Within HSE06, a defect pair of an In substitutional and an Au substitutional in silicon (charge +1, spin 1/2, about Cs symmetry, nucleus: Si with 4 Si at 2.35 to 2.36 Å, 3.73 Å from the atom with the most spin, mean of 2 alike) (remark: the isotropic part lacks core polarization) is found to have a ²⁹Si isotropic hyperfine coupling constant of -12.1 MHz and an axial component b of the ²⁹Si hyperfine tensor (A∥ = a + 2b) of -4.14 MHz. An O atom (bonded to 1 In, 1 Ga and 2 Zn; 3.05 Å from the defect) at an O vacancy with one H 3.0 Å away (charge -1; as H on metal; the missing O was bonded to 1 Ga and 2 Zn; the metals nearest to the vacant site are Ga at 1.6 Å, Zn at 1.7 Å, Zn at 2.0 Å, Zn at 3.0 Å and Zn at 3.2 Å) in amorphous phase of In-Ga-Zn-O with 5:1:3 cation stoichiometry was studied in r²SCAN (remark: not checked against measurements; a learned potential made the glass; it may ionize in a larger cell; metals trap two of the electrons, and in HSE06 such forms are almost never as stable as charge +1; without the cell's charged background, about 0.2 eV higher per unit of positive charge; with the core hole its sign may differ), where its O 1s XPS binding energy shift (initial-state approximation) referenced to the mean of all O sites in the defect-free film equals -0.04 eV and its initial-state O 1s core-level shift (CLS) from the same atom's binding energy in the pristine structure equals 0.05 eV. Within r²SCAN+rVV10, the reaction Ga-O + NH3 → Ga-NH2 + H-O of one molecule with one Ga-O bond in amorphous Ga2O3 (at one 1.79 Å bond picked for a low transition state and for a low product, with the attacked Ga bonded to 4 O, and the leaving O to 2 Ga at an angle of 103° to the bond) (remark: a learned potential made the glass) is found to have a calculated Eg (Γ point, unreacted cell without the molecule) of 2.60 eV and a calculated reactant-state energy gap of the cell at the Gamma point (molecule alongside) of 2.59 eV. The band of the scissor of CH2 bonded to two C (one mode per cell) at the reacting site before the step O-Ru(EtCp)* + N2H4 → O-Ru(NHNH2)* + EtCpH (earlier: Ru(EtCp)(dmpd) binds at O-H and loses dmpd as Hdmpd; dmpd = 2,4-dimethylpentadienyl) on Q³ α-cristobalite SiO2(101) surface (4.9 SiOH nm⁻²) (1.6 nm² cell) was studied in PBEsol (remark: not checked against measurements; another conformer than in r2SCAN+rVV10; rough, from few k-points), where its IR intensity per cell summed over both in-plane directions equals 12 km/mol. Within r²SCAN ΔSCF, a defect pair of an O dopant on an As site and a Ga-on-As antisite defect in gallium(III) arsenide (charge +1, atom: O with 3 Ga at 1.98 to 2.01 Å, part of the defect) (remark: such values missed their lab check; the ground state's spin is unsure; one k-point can split like atoms by about 0.3 eV) is found to have an O 1s XPS chemical shift vs. O on the As site (q = +1) of -0.10 eV, an initial-state component of the O 1s XPS chemical shift, referenced to oxygen substituting for arsenic in the +1 charge state of -0.17 eV and a final-state relaxation contribution to the O 1s BE shift (reference: O on the As sublattice at charge +1) of 0.07 eV. Within PBEsol ΔSCF on r²SCAN geometries, a defect pair of an Y dopant on a Zr site and a F dopant on an O site in ordered Hf0.5Zr0.5O2 (space group Pc, No. 7) (polar orthorhombic phase, Hf and Zr in alternate (001) planes, charge 0, on the O site with 2 Zr at 2.04 to 2.16 Å and 1 Hf at 2.13 Å, atom: F with 1 Hf at 2.17 Å, 1 Y at 2.20 Å, 1 Zr at 2.26 Å and 6 O at 2.41 to 2.79 Å, part of the defect) (remark: such values missed their lab check, which had only other elements) is found to have a F 1s XPS chemical shift vs. F on the O site (q = +1) of -0.12 eV. Within optB88-vdW//rev-vdW-DF2, SiHCl3(ads) → SiCl3(ads) + H(ads) on iPr-amd-precovered (1.3 nm⁻²) Co/Si-terminated CoSi(100) (1.56 nm² cell, iPr-amd: N,N'-diisopropylacetamidinate) (remark: the same calculation in rev-vdW-DF2 missed its lab check on clean surfaces' barriers; it binds differently on the clean surface; the clean surface's cell may differ in width; the clean surface's value is doubtful) is found to have an ETS(covered) − ETS(clean), both relative to the gas phase of 0.95 eV. MoI4 on the Si-terminated (110) surface of Mo3Si precovered with 14.8 H/nm² (1.35 nm² cell) was studied in optB88-vdW//rev-vdW-DF2 (remark: the same calculation in rev-vdW-DF2 missed its lab check on clean surfaces; the layer rearranges into a higher form than its reference, and a lower one may exist; an adsorbed state may be short-lived; it may split as it lands), where its adsorption energy difference from the bare surface (positive if weaker) equals 0.88 eV. Within ωB97X-D3(BJ), gaseous NiH(iPr-amd) (name: (N,N'-diisopropylacetamidinato)hydridonickel) is found to have a Hirshfeld charge on Ni of 0.28 e, a net Hirshfeld charge on the single-atom hydrogen ligand of the central nickel of -0.18 e, a Hirshfeld charge of the N,N'-diisopropylacetamidinate ligand of -0.10 e, a Hirshfeld spin population on the Ni atom of 1.73, a Hirshfeld atomic spin population of the lone hydrogen atom on the central nickel of 0.06 and a Hirshfeld spin population on the N,N'-diisopropylacetamidinato ligand of 0.21. Within r²SCAN, gallium antimonide (space group F-43m, No. 216) (in tension along [111], other stresses relaxed) (remark: past the first instability in r2SCAN) is found to have a frequency of the softest non-translational phonon mode in a small supercell under 15% tensile strain (negative values denote imaginary modes) of -0.83 THz. An O atom (bonded to 4 In; 3.78 Å from the defect) at interstitial H (charge -1; as a hydroxyl; nearest metals In at 2.5 Å, In at 2.6 Å, In at 2.7 Å, In at 2.9 Å and In at 3.0 Å) in am-In2O3 was studied in LAK on r²SCAN geometries (remark: such values missed their lab check; a learned potential made the glass; it may ionize in a larger cell; metals trap two of the electrons, and in HSE06 such forms are almost never as stable as charge +1), where its oxygen-17 quadrupolar coupling C_Q equals 2.13 MHz. Within harmonic transition-state theory on rev-vdW-DF2, Cl loss from MoCl4* to give MoCl3* and Cl* on the Si-terminated (112) facet of tetragonal-phase MoSi2 already carrying 7.3 H adatoms per nm² (1.24 nm² cell) (remark: this method missed its lab check on clean surfaces' barriers; the layer rearranges into a higher form than its reference, and a lower one may exist; may be too fast, as any rise to the separated fragments isn't counted) is found to have a log10 kf(200 °C) in s⁻¹ of 10.9, a log10 kf(300 °C) in s⁻¹ of 11.3, a log10 kf(400 °C) in s⁻¹ of 11.5 and a log10 of the reactive uptake coefficient at 300 °C, excluding site blocking by the layer of 0.0. Within PBEsol, random substitution of rhodium by silver in metallic rhodium (space group Fm-3m, No. 225) (2.9 per 100 lattice sites) is found to have a typical Ag–Ag nearest-neighbor distance of 4.18 angstrom, a typical separation of Ag from its nearest Rh neighbour of 2.70 angstrom and a typical Rh–Rh nearest-neighbor distance of 2.65 angstrom. A vacancy of S in 2H-WS2 (space group P63/mmc) (net spin 0 μB at charge 0 and 1 μB at charge -1) was studied in HISS (remark: such values missed their lab check), where its emission linewidth at 0 K for electron capture by the 0 charge state equals 0.11 eV and its emission bandwidth at 0 K for hole capture by a center of charge -1 equals 0.10 eV. Within rev-vdW-DF2 on r²SCAN+rVV10 geometries, one H2 molecule on free-standing pristine monolayer 1H-MoS2 (at the transition state for passing through) (remark: the gas bonds to the opening on its way, and may stay there; the molecule splits and forms again on the way) is found to have a net magnetic moment of 2 Bohr magnetons. Within HSE06 on r²SCAN+rVV10 geometries, HfO2 in the polar orthorhombic Pca2_1 structure with Gd replacing 12.5% and Si replacing 6.25% of the cations, charge-balanced by vacancies on 3.12% of the O sites (stress-free, one quasi-random Hf26Gd4Si2O62 cell, uniform polarization reversal through the tetragonal structure) (remark: not checked against measurements; the polar phase is strongly distorted; includes an atom's hop to another site; the tetragonal structure is distorted) is found to have a ferroelectric switching barrier of 78.8 meV per formula unit. Within r²SCAN-D4//ωB97X-D3(BJ), the gas-phase dissociation SeMe(NEt2) → Se(NEt2) + CH3 (remark: not checked against measurements) is found to have a BDE(0 K) of 1.94 eV. an extra Ag atom in hydrogenated amorphous silicon nitride (SiN:H) with 20% H (mean over cells' lowest sites) was studied in r²SCAN (remark: not checked against measurements; the glass is a bond-switching model; the guest binds to a flaw of the glass in some cells; charge or spin leaves the guest in some cells; inside a band), where its transition level ε(2+/+) measured from the VBM equals -0.39 eV. A Zn atom (bonded to 4 O; 3.73 Å from the defect) at an O vacancy (charge +2; the missing O was bonded to 1 In and 2 Ga; nearest metals Ga at 1.8 Å, In at 2.4 Å, Ga at 2.7 Å, Ga at 3.2 Å and In at 3.6 Å) in amorphous phase of In-Ga-Zn-O with 1:1:2 cation stoichiometry was studied in r²SCAN (remark: not checked against measurements; a learned potential made the glass; without the cell's charged background, about 0.2 eV higher per unit of positive charge; with the core hole its sign may differ), where its Zn 1s XPS binding energy shift (initial-state approximation) referenced to the mean of all Zn sites in the defect-free film equals -0.51 eV and its initial-state Zn 1s core-level shift (CLS) from the same atom's binding energy in the pristine structure equals -0.23 eV. Within ωB97X-D3(BJ), gaseous InCl2(iPr-amd)⁺ (doublet, cation of: dichloro(N,N'-diisopropylacetamidinato)indium) is found to have a ZPE correction of 6.721 eV. Within HSE06 on r²SCAN geometries, an O atom (bonded to 3 Ga at 1.84 to 2.04 Å) in amorphous In-Ga oxide (In:Ga = 1:2) (defect-free, quenched sample 8) (remark: such values missed their lab check; a learned potential made the glass) is found to have an oxygen-17 quadrupolar coupling C_Q of 4.34 MHz. Within r²SCAN ΔSCF, a defect pair of a N dopant on a P site and a Cd dopant on a Ga site in gallium(III) phosphide (charge -1, atom: Cd with 1 N at 2.31 Å and 3 P at 2.53 Å, part of the defect) (remark: such values missed their lab check, which had only other elements; one k-point can split like atoms by about 0.3 eV) is found to have a Cd 3d XPS chemical shift vs. Cd on the Ga site (q = -1) of 0.17 eV, an initial-state component of the Cd 3d XPS chemical shift, referenced to cadmium substituting for gallium in the -1 charge state of -0.01 eV and a final-state relaxation contribution to the Cd 3d BE shift (reference: Cd on the Ga sublattice at charge -1) of 0.18 eV. The reaction Si-O + HCl → Si-Cl + H-O of one molecule with one Si-O bond in Al2SiO5 in non-crystalline form (at one 1.6 Å bond picked for a low transition state, with the attacked Si bonded to 4 O, and the leaving O to 1 Si and 1 Al at an angle of 115° to the bond) was studied in r²SCAN+rVV10 (remark: a learned potential made the glass), where its calculated Eg (Γ point, unreacted cell without the molecule) equals 4.63 eV. an Al vacancy near the interface of Al2O3 on Al0.25Ga0.75N(0001) (4.1 Å into the Al0.25Ga0.75N from interface 2, the N face, (000-1), of Al0.25Ga0.75N against Al2O3, at a site bonded to 4 N) was studied in HISS (remark: one site in one model; the defect moves or rebonds away from this site; the same calculation in HSE06 missed its lab check), where its energy of the +3/0 transition level relative to the valence-band edge of Al0.25Ga0.75N equals 1.21 eV. Within HSE06, Ca on Hf's site next to Nb on Hf's site in monoclinic HfO2 (space group P21/c) (charge -2, spin 1/2, about C1 symmetry, nucleus: Hf with 7 O at 2.06 to 2.26 Å, 3.44 Å from the atom with the most spin) (remark: hardly checked against measurements for such a metal; the isotropic part lacks core polarization) is found to have an isotropic component of the ¹⁷⁷Hf hyperfine tensor of 7.92 MHz and a ¹⁷⁷Hf dipolar HFC A_dip (A∥ = A_iso + 2A_dip) of -0.17 MHz. Within HSE06 on r²SCAN geometries, a Zn atom (bonded to 4 O at 1.94 to 1.97 Å) in amorphous In-Ga-Zn oxide (In:Ga:Zn = 2:1:3) (defect-free, quenched sample 6) (remark: such values missed their lab check; a learned potential made the glass) is found to have a C_Q(⁶⁷Zn) of 17.9 MHz. polar orthorhombic (Pca21) HfO2 with Lu on 6.25% of the cation sites and compensating vacancies on 1.56% of the O sites ((001) film at 0% biaxial strain, one quasi-random Hf30Lu2O63 cell, uniform polarization reversal with the polar and spacer layers swapping roles) was studied in r²SCAN+rVV10, where its transition-state volume per cation equals 33.37 Å3 and its calculated Eg (at the transition state) equals 4.32 eV. A C atom (in C9H21O3Ti; bonded to H, O and 2 C; C-O 1.42 Å, C-C 1.52 Å) of the adsorbed product of the step Ti(OiPr)4 → Ti(OiPr)3* + OiPr* on pristine (10-10)-oriented slab of wurtzite-phase ZnO (coverage 0.75 per nm²) was studied in r²SCAN ΔSCF on r²SCAN+rVV10 geometries (remark: not checked against measurements; the product may have lower forms), where its core-level C 1s binding-energy shift (relative to C bonded to H, O and 2 C in gaseous Ti(OiPr)4) equals 0.66 eV, its initial-state part of the C 1s shift (relative to C bonded to H, O and 2 C in gaseous Ti(OiPr)4) equals 1.67 eV and its final-state (screening) part of the C 1s shift (relative to C bonded to H, O and 2 C in gaseous Ti(OiPr)4) equals -1.01 eV. F interstitial close to the Si(001)/Si4O5N2 interface (0.6 Å into the amorphous Si4O5N2 from interface 2, bonded to 1 Si at charge +1, bonded to 1 Si at charge -1) was studied in HSE06 (remark: one site in one model; includes a wider rearrangement of the stack; its rebonding leaves an atom further out short of a bond; the defect moves or rebonds away from this site; this method missed its lab check; includes rebonding), where its mass-weighted displacement ΔQ between charge states 0 and -1 equals 17.3 amu^½ Å. Within optB88-vdW//rev-vdW-DF2, the reaction Al(EtCp)Cl2* → AlCl2* + (EtCp)* on Al/Ru-terminated RuAl(110) (remark: this method puts whole depositions too far uphill; an adsorbate's ring lies on the surface, and has nearly left its metal) is found to have a ΔE_rxn (species adsorbed separately) of 0.10 eV. Vacancy-mediated Ir diffusion in purple gold (space group Fm-3m, No. 225) (on Al's site, paired with a vacancy of Al, rich limits set by the pure elements or spontaneous vacancies, ignoring other compounds) was studied in RPBE on r²SCAN geometries (remark: the same calculation in r2SCAN missed its lab check; diffusion in real samples may be far faster), where its activation energy of diffusion with equilibrium vacancies, Au-rich equals 1.38 eV and its activation energy of diffusion with equilibrium vacancies, Al-rich equals 2.00 eV. An O atom (bonded to 2 Ga and 1 Zn; 3.01 Å from the defect) at an O vacancy with one H 4.0 Å away (charge -1; as H on metal; the missing O was bonded to 2 In and 1 Ga; the metals nearest to the vacant site are Zn at 1.7 Å, In at 2.0 Å, In at 2.5 Å, Zn at 3.0 Å and Ga at 3.5 Å) in a-InGaZnO4 (cooling rate 270 K/ps) was studied in r²SCAN (remark: not checked against measurements; a learned potential made the glass; it may ionize in a larger cell; metals trap two of the electrons, and in HSE06 such forms are almost never as stable as charge +1; without the cell's charged background, about 0.2 eV higher per unit of positive charge; with the core hole its sign may differ), where its O 1s XPS binding energy shift (initial-state approximation) referenced to the mean of all O sites in the defect-free film equals -0.11 eV and its initial-state O 1s core-level shift (CLS) from the same atom's binding energy in the pristine structure equals -0.14 eV.